{"formula": "Na2BaPuCl8", "sg": "P2/m", "xc": "r2SCAN+rVV10", "nearest neighbours (Pu–Cl) [Å]": 2.68, "nearest neighbours (Na–Cl) [Å]": 2.81, "nearest neighbours (Ba–Cl) [Å]": 3.03}
{"formula": "Mg3FeO4", "sg": "C2/m", "xc": "r2SCAN+U", "distance to the next valence band of its spin [eV]": 0.71}
{"formula": "RbScS2", "sg": "R-3m", "xc": "r²SCAN", "field gradient Vzz (Rb) [×10²¹ V/m²]": -9.13, "field gradient's asymmetry (Rb)": 0.00, "quadrupole coupling size (Rb) [MHz]": 29.5, "highest NQR line (Rb) [MHz]": 14.7, "field gradient Vzz (Sc) [×10²¹ V/m²]": 0.68, "field gradient's asymmetry (Sc)": 0.00}
{"formula": "half-Heusler ZrCoBi", "xc": "r²SCAN", "bulk modulus [GPa]": 131}
{"formula": "LiNi2P3O10", "sg": "P2_1/m", "xc": "r2SCAN+U", "mean Bader basin volume (Li) [Å³]": 3.5, "mean Bader basin volume (Ni) [Å³]": 9.0, "mean Bader basin volume (P) [Å³]": 2.8, "mean Bader basin volume (O) [Å³]": 14.0}
{"formula": "Y4Ni3Ge8", "sg": "Pmm2", "xc": "r²SCAN", "nearest neighbours (Ni–Ge) [Å]": 2.29, "nearest neighbours (Ge–Ge) [Å]": 2.49, "nearest neighbours (Y–Ge) [Å]": 3.00}
{"formula": "Ti13Fe2", "sg": "P-1", "xc": "r²SCAN", "largest spin moment within a sphere [μB]": 0.86}
{"formula": "Yb2GeSe4", "sg": "P2_1/m", "xc": "r2SCAN+rVV10", "volume [Å³/atom]": 25}
{"formula": "Cs2Sn2ICl5", "sg": "Amm2", "xc": "r2SCAN+rVV10", "mean Bader basin volume (Cs) [Å³]": 42.0, "mean Bader basin volume (Sn) [Å³]": 22.4, "mean Bader basin volume (I) [Å³]": 53.9, "mean Bader basin volume (Cl) [Å³]": 35.3}
{"formula": "NiAuGa", "sg": "Cmcm", "xc": "r²SCAN", "colour CIELAB (L*)": 77, "colour CIELAB (a*)": 1, "colour CIELAB (b*)": 1, "colour CIELAB (C*)": 2}
{"formula": "SiAt4O12", "sg": "P-1", "xc": "r²SCAN", "mean Bader charge (Si) [e]": 3.33, "mean Bader charge (At) [e]": 2.79, "mean Bader charge (O) [e]": -1.21}
{"formula": "Ba2Au3GaAl4", "sg": "P-4m2", "xc": "r²SCAN", "volume [Å³/atom]": 23}
{"formula": "Hf5Ge3B", "sg": "P63/mcm", "xc": "r²SCAN", "mean interband ε2 from 800 to 2500 nm": 25}
{"formula": "Y2IrSn4", "sg": "Amm2", "xc": "r²SCAN", "shear modulus [GPa]": 26.0, "Young's modulus [GPa]": 70.0, "Poisson ratio": 0.35, "density [g/cm³]": 8.06, "hydrostatic bulk modulus [GPa]": 76.2, "universal anisotropy index": 0.42}
{"formula": "Na2HgPtI6", "sg": "P1", "xc": "r2SCAN+rVV10", "formation energy [eV/atom]": -0.7}
{"formula": "KYGe2Br8", "sg": "P-1", "xc": "r2SCAN+rVV10", "formation energy [eV/atom]": -1.3}
{"formula": "GaVO4", "sg": "C2/m", "xc": "r²SCAN", "computed least direct gap slope with log volume [eV]": -0.46, "hydrostatic bulk modulus [GPa]": 151}
{"formula": "FePd5P", "sg": "P4/mmm", "xc": "r²SCAN", "volume [Å³/atom]": 15}
{"formula": "Mg2Cr3O8", "sg": "P-1", "xc": "HSE06", "computed least direct gap [eV]": 2.03}
{"formula": "SrB2O(OH)6·2H2O", "sg": "P-1", "xc": "r2SCAN+rVV10", "electron mass (at 8° from [11−1]) [m_e]": 0.53, "electron mass (at 11° from [101]) [m_e]": 0.56, "electron mass (at 19° from [1−1−1]) [m_e]": 0.58}
{"formula": "NbV2W3", "sg": "C2/m", "xc": "r²SCAN", "permittivity at 633 nm (ε1)": -1.5, "permittivity at 633 nm (ε2)": 25}
{"formula": "ZrNi3Si2", "sg": "P6/mmm", "xc": "r²SCAN", "mean Bader basin volume (Zr) [Å³]": 14.0, "mean Bader basin volume (Ni) [Å³]": 12.9, "mean Bader basin volume (Si) [Å³]": 12.3}
{"formula": "Rb2Y2NpSe6", "sg": "C2/m", "xc": "HSE06", "computed band gap [eV]": 2.5}
{"formula": "MnRuAs6", "sg": "C2/m", "xc": "r²SCAN", "mean Bader basin volume (Mn) [Å³]": 12.0, "mean Bader basin volume (Ru) [Å³]": 16.9, "mean Bader basin volume (As) [Å³]": 21.2}